Simulation summary

Crystal & Symmetry & Case & Functional & Volume [Å³ per atom] \\
\hline
Mn$_{7}$Ni & Pmmm, no. 47 & ε$_{biax}$ = +4.5% in the (001) plane & MEAM (force field) & 12.5 \\